DFT results

The neutral Au vacancy in CaAuAs in P6$_{3}$mc, #186 (24-site supercell) was studied in GGA-PBEsol, where its mean outward displacement of first-shell atoms from the defect site equals -0.126 Å and its largest host-atom relaxation distance equals 0.144 Å. Within PET-OMat-S (machine-learned potential), the neutral Cu vacancy in Co$_{2}$CuAl$_{2}$ in I4/mmm, #139 (25-atom cell, chemical potentials of the pure elements) is found to have an energy of formation of 0.57 eV. Within r2SCAN+rVV10, MnPdO$_{4}$ in P$\bar{1}$, #2 is found to have a calculated largest gap near E$_{F}$ of 0.408 eV and a calculated energy gap between occupied and unoccupied states of 0.408 eV. Within GGA-PBEsol, Sr$_{5}$Ta$_{3}$SbO$_{15}$ in P3m1, #156 is found to have a ΔE$_{f}$ of -2.90 eV/atom.